{"compound": "Na2MgSnSSe3", "space_group": "Cm", "method": "PBEsol", "mean distance d_avg of the 4 nearest atoms from the Mg site [Å]": 2.563}